Within r2SCAN shifted to the HSE06 gap, Li$_4$SeS (space group I4$_1$/amd) is found to have a long-wavelength index of refraction of 1.98, an electronic dielectric constant of 3.93, an optical constant n at 589 nm of 2.04, a long-wavelength birefringence of 0.001, a birefringence (λ = 589 nm) of 0.001 and a constringence of 24.
Within r2SCAN+SOC, FeIr3 (space group Pmmm) is found to have a MAE per unit volume of 3.03 MJ/m³ and an E$_{MAE}$ of 1.0 meV per magnetic atom.
Within r2SCAN, V3W2 (space group C2/m) is found to have an imaginary part of the interband dielectric function at 3 eV of 20 and an imaginary part of the interband dielectric function at 5 eV of 18.
Ba5Bi2OSe (space group P4/mmm) was studied in HSE06, where its calculated E$_g$ (direct) equals 1.01 eV, its bandgap calculated with spin–orbit coupling (SOC) equals 0.44 eV and its calculated min. direct gap (incl. SOC) equals 0.44 eV.
RbBe$_2$P$_3$O$_{10}$ (space group C2/c) was studied in r2SCAN, where its r2SCAN E$_g$ w/o SOC equals 6.43 eV.
Within r2SCAN, In$_2$Ga$_5$ (space group C2/m) is found to have an enthalpy of formation of 0.0 eV per atom.
C12H10N4O2 (space group P21/c) was studied in r2SCAN+rVV10, where its elastic stiffness constant C$_{44}$ equals 6.8 GPa, its elastic stiffness constant C$_{55}$ equals 3.0 GPa, its elastic stiffness constant C$_{66}$ equals 14.0 GPa, its elastic stiffness constant C$_{15}$ equals -0.2 GPa, its elastic stiffness constant C$_{25}$ equals -1.0 GPa and its elastic stiffness constant C$_{35}$ equals 0.1 GPa.
Na$_5$CoO$_2$S (space group P4/mmm) was studied in r2SCAN, where its AFM ordering temperature (T$_N$) equals 11 K, its MFA critical temperature T$_c$ equals 30 K, its Θ$_{CW}$ equals -39 K, its width of the magnon spectrum equals 7.8 meV and its maximum magnon propagation speed equals 3.8 km s⁻¹.
Ti6MnRu5 (space group Immm) was studied in r2SCAN, where its average volume per atom equals 14 Å³ per atom.
Within r2SCAN+rVV10, C$_8$H$_7$N$_3$OS (space group P2$_1$/c) is found to have an energy above hull (E$_{hull}$) of 241 meV per atom, an E$_{coh}$ of 4.99 eV per atom and a calculated density of 1.63 g/cm³.
Nd2(C3H2O6)3·6H2O (space group R32) was studied in r2SCAN+rVV10, where its Nd 5d PDOS per atom integrated over occupied states equals 1.1, its normalized first moment of the occupied Nd 5d projected density of states about the VBM equals -3.98 eV, its H 1s PDOS per atom integrated over occupied states equals 0.4, its normalized first moment of the occupied H 1s projected density of states about the VBM equals -7.08 eV, its C 2p PDOS per atom integrated over occupied states equals 1.8 and its normalized first moment of the occupied C 2p projected density of states about the VBM equals -6.07 eV.
Within r2SCAN, SrCa$_2$YS$_4$ (space group P2/m) is found to have a bulk modulus K of 67 GPa.
Within r2SCAN+U, LiPbVCl$_6$ (space group P312) is found to have a m$_e$* (∥ ab) of 22 m₀.
Within r2SCAN, NaFeSe$_2$ (space group C2/c) is found to have an average Bader charge of Na of 0.87 e, an average Bader charge of Fe of 0.98 e and an average Bader charge of Se of -0.93 e.
Within r2SCAN+rVV10, Cs2LiAs (space group Cmcm) is found to have a hole mass along the a-axis of 2.1 m₀, a hole eff. mass (c direction) of 3.1 m₀ and a hole effective mass along the b axis of 5.6 m₀.
Cr$_2$GaC (space group P6$_3$/mmc) was studied in r2SCAN, where its volume-normalised absorption cross-section of a small spherical particle in water over 400–700 nm equals 13 μm²/μm³ and its volume-normalised absorption cross-section of a small spherical particle in water over 700–1350 nm equals 4.6 μm²/μm³.